DFT results

Q: What does PBEsol on HSE06 geometries give for the point defect V_Hf in monoclinic hafnium dioxide [P2_1/c, #14] (charge -3, spin 1/2, about C1 symmetry, nucleus: Hf with 7 O at 2.03 to 2.28 Å, 2.05 Å from the atom with the most spin) (remark: this charge is never the stable one; the isotropic part lacks core polarization)?
A: The Hf-177 isotropic HFCC is -15.2 MHz and the dipolar ¹⁷⁷Hf hyperfine coupling constant T (A∥ = a_iso + 2T) is 1.69 MHz.